r2SCAN+rVV10 gives a single Cu adatom at a B-type step on Cu(111) a shortest distance to an Cu atom at the bottom of the step of 2.35 Å, a q_Bader at the step foot of 0.01 e and a magnitude of the Hirshfeld spin moment at the step's foot of 0.00 μB.